{"compound": "trigonal Ta3WTi2C6", "space_group": "P-3m1", "system": "+1% strain along [11-20], no Poisson relaxation", "method": "r²SCAN+rVV10", "electronic DOS in a window of about ±0.4 eV centered on the Fermi energy [states/eV per atom]": 0.317, "energy difference ΔE with respect to the unstrained lattice [meV per atom]": 1.988, "tension-positive uniaxial stress [GPa]": 5.826}
{"compound": "rhombohedral Ge3Ga2Se3Te3", "space_group": "R3m", "method": "rev-vdW-DF2", "V/N [Å³ per atom]": 25}
{"compound": "chalcopyrite zinc tin antimonide", "system": "-1% (110) biaxial strain", "method": "PBEsol", "energy difference ΔE with respect to the unstrained lattice [meV per atom]": 1.808, "average in-plane normal stress (+ tensile, − compressive) [GPa]": -0.956}
{"compound": "rhombohedral ordered Ga0.625Al0.375As", "space_group": "R3m", "system": "under uniaxial strain of +1% in the [11-20] direction", "method": "EV93", "calculated band gap [eV]": 1.2}
{"compound": "monoclinic Ti2Ni2SiGe", "space_group": "P2_1/m", "system": "12 GPa", "method": "r2SCAN", "distance from nickel to the furthest atom in its first coordination sphere [angstrom]": 2.918, "(V − V_0)/V_0 [%]": -5.758}
{"compound": "tetragonal LaCoNb2O7Br", "space_group": "P4/mmm", "system": "+1.5% (001) biaxial strain", "method": "TASK", "electronic DOS in a window of about ±0.4 eV centered on the Fermi energy [states/eV per atom]": 0.246, "spin polarization near E_F [%]": -95.13, "maximum atom-resolved spin moment [μB]": 2.694}
{"compound": "tetragonal BeCu2GeS4", "space_group": "I-4", "method": "GW (G0W0@r²SCAN)", "calculated band gap [eV]": 2.1}
{"compound": "Hf2SnGeO8", "space_group": "Cmmm", "method": "HSE06", "remark": "doubtful: it includes the strain energy of another functional's geometry", "formation enthalpy [eV/atom]": -2.7}
{"compound": "tetragonal Fe2Ni9As", "space_group": "P4/mmm", "method": "MACE-MPA-0 (machine-learned potential)", "C44 [GPa]": 98.80, "ν_VRH": 0.318, "isotropic aggregate V_P [km/s]": 5.977, "v_t (polycrystal) [km/s]": 3.086, "Debye characteristic temperature from elastic data [K]": 458.3}
{"compound": "tetragonal LaAu4Ge3", "space_group": "P4/mmm", "method": "PET-OMat-S (machine-learned potential)", "remark": "without LO-TO splitting", "highest-frequency Γ mode without LO–TO splitting [cm-1]": 234}
{"compound": "tetragonal Mg2Sc2Ti", "space_group": "I4/mmm", "method": "revTPSS", "electronic DOS in a window of about ±0.2 eV centered on the Fermi energy [states/eV per atom]": 0.816}
{"compound": "orthorhombic Ag2CuSnTe4", "space_group": "Ama2", "method": "r2SCAN", "formation enthalpy [eV/atom]": -0.1}
{"compound": "orthorhombic Li3NbS2Se2", "space_group": "Cmm2", "method": "PBEsol", "G_VRH [GPa]": 5.86, "Young's modulus E in the Hill approximation [GPa]": 14.89, "ν_VRH": 0.270, "isotropic aggregate V_P [km/s]": 2.753, "v_t (polycrystal) [km/s]": 1.545}
{"compound": "rhombohedral FeZnSn2O6", "space_group": "R3", "method": "r2SCAN", "electronic DOS in a window of about ±0.2 eV centered on the Fermi energy [states/eV per atom]": 0.493, "spin polarization near E_F [%]": -96.13, "maximum atom-resolved spin moment [μB]": 3.722}
{"compound": "AgRu2Al3In", "space_group": "Amm2", "system": "+3.6% biaxial strain in the (001) plane", "method": "HSE06", "electronic DOS in a window of about ±0.4 eV centered on the Fermi energy [states/eV per atom]": 0.226}
{"compound": "rhombohedral Rb2InBiBr6", "space_group": "R3", "method": "SCAN", "calculated minimum direct band gap [eV]": 1.570}
{"compound": "tetragonal Nb2Ni", "space_group": "P4/nmm", "method": "SevenNet-l3i5 (machine-learned potential)", "formation enthalpy [eV/atom]": -0.1}
{"compound": "hexagonal La2GaAl2Ge", "space_group": "P-6m2", "method": "LAK", "electronic DOS in a window of about ±0.2 eV centered on the Fermi energy [states/eV per atom]": 0.380}
{"compound": "monoclinic CoAg2Cu2Al5", "space_group": "Cm", "method": "PBEsol", "calculated band gap [eV]": 0.0}
{"compound": "ZnSe", "space_group": "R-3m", "method": "B3LYP", "calculated minimum direct band gap [eV]": 3.069, "measured": "ZnSe (F-43m): band gap 2.58 eV (298 K)"}
{"compound": "monoclinic Bi4Sb2S9", "space_group": "Cm", "method": "rev-vdW-DF2", "effective mass of electrons [m_e]": 0.20}
{"compound": "orthorhombic V6MnCo", "space_group": "Cmmm", "system": "7.5 GPa", "method": "MACE-MPA-0 (machine-learned potential)", "V/N [Å³ per atom]": 12}
{"compound": "tetragonal ZrSnSe2S2", "space_group": "P-4", "method": "rSCAN", "V/N [Å³ per atom]": 31}
{"compound": "InMnAu2", "space_group": "Fm-3m", "method": "PBEsol", "lowest optical phonon frequency at Γ (imaginary shown as negative) [cm-1]": 79.12}